Computed values

the reaction Ir(MeCp)(chd)(g) + 6 HCOOH(g) → Ir(s) + C6H6(g) + 12 CO(g) + 21/2 H2(g) (chd: 1,3-cyclohexadiene) was studied in ωB97M-V with measured sublimation enthalpies (remark: this method missed its lab check), where its ΔH_rxn(298 K) equals 8.97 eV.

Within ωB97M(2) with measured sublimation enthalpies, the reaction Rh(EtCp)(chd)(g) + 69/4 O2(g) → Rh(s) + 13 CO2(g) + 17/2 H2O(g) (chd: 1,3-cyclohexadiene) (remark: the same calculation in ωB97M-V missed its lab check) is found to have a ΔH_rxn(298 K) of -74.55 eV.

Within ωB97M(2) with measured sublimation enthalpies, the reaction Ni(EtCp)2(g) + 28 N2O(g) → Ni(s) + 14 CO2(g) + 9 H2(g) + 28 N2(g) (remark: the same calculation in ωB97M-V missed its lab check) is found to have a ΔH_rxn(298 K) of -82.23 eV.

Within CCSD(T) with measured sublimation enthalpies, the reaction W(CH3)6(g) + 3 HCHO(g) → W(s) + 3 CO(g) + 6 CH4(g) is found to have a ΔH_rxn(298 K) of -7.44 eV.

Within CCSD(T) with measured sublimation enthalpies, the reaction MoCp(CO)2(NO)(g) + 4 O2(g) → Mo(s) + 4 CO2(g) + 3 CO(g) + 5/2 H2(g) + 1/2 N2(g) is found to have a ΔH_rxn(298 K) of -17.46 eV.

Within CCSD(T) with measured sublimation enthalpies and rev-vdW-DF2's formation energy of the solid, the reaction RuCl2(CO)3(g) + Al(CH3)3(g) → RuAl(s) + 1/2 C2H6(g) + 2 CH3Cl(g) + 3 CO(g) is found to have a ΔH_rxn(298 K) of 0.03 eV.

Within ωB97M(2) with measured sublimation enthalpies and rev-vdW-DF2's formation energy of the solid, the reaction Co(iPr-dad)2(g) + 2 SiH4(g) → CoSi2(s) + 6 C2H4(g) + 4 HCN(g) + 6 H2(g) (iPr-dad: 1,4-diisopropyl-1,4-diazabutadiene) (remark: the same calculation in ωB97M-V missed its lab check) is found to have a ΔH_rxn(298 K) of 7.43 eV.

Within ωB97M-V with measured sublimation enthalpies and rev-vdW-DF2's formation energy of the solid, the reaction Ti(N(CH3)2)4(g) + 2 SiH3CH3(g) → TiSi2(s) + 2 HN(CH3)2(g) + 2 CH3NCH2(g) + 2 H2(g) + 2 CH4(g) (remark: this method missed its lab check) is found to have a ΔH_rxn(298 K) of 0.83 eV.

the reaction Ru(dmpd)2(g) + H2(g) → Ru(s) + 2 Hdmpd(g) (Hdmpd: 2,4-dimethyl-1,3-pentadiene, dmpd: 2,4-dimethylpentadienyl) was studied in ωB97M(2) with measured sublimation enthalpies (remark: the same calculation in ωB97M-V missed its lab check), where its ΔH_rxn(298 K) equals -0.60 eV.

the reaction Co(CH2CHCH2)(CO)3(g) + 1/4 chd(g) → Co(s) + 3/4 C6H6(g) + 3 CO(g) + 5/4 H2(g) (chd: 1,3-cyclohexadiene) was studied in ωB97M(2) with measured sublimation enthalpies (remark: the same calculation in ωB97M-V missed its lab check), where its ΔH_rxn(298 K) equals 3.51 eV.

Within ωB97M-V with measured sublimation enthalpies, the overall reaction Pt(CH₃)₂(CO)₂(g) + 2 NH₃(g) → Pt(s) + 2 HCN(g) + 2 CO(g) + 5 H₂(g) (remark: this method missed its lab check) is found to have a ΔH_rxn(298 K) of 3.78 eV.

Within ωB97M-V with measured sublimation enthalpies and rev-vdW-DF2's formation energy of the solid, the reaction MoH2Cp2(g) + 2 SiH3CH3(g) → MoSi2(s) + 12/5 CpH(g) + 24/5 H2(g) (remark: this method missed its lab check) is found to have a ΔH_rxn(298 K) of -0.26 eV.

the reaction Ni(dmap)2(g) + 2 SiH4(g) → NiSi2(s) + Hdmap(g) + CH3N(CH3)CH2C(CH3)O(g) + 4 H2(g) (Hdmap: 1-dimethylamino-2-propanol, dmap: 1-dimethylamino-2-propoxide) was studied in ωB97M-V with measured sublimation enthalpies and rev-vdW-DF2's formation energy of the solid (remark: this method missed its lab check), where its ΔH_rxn(298 K) equals -1.45 eV.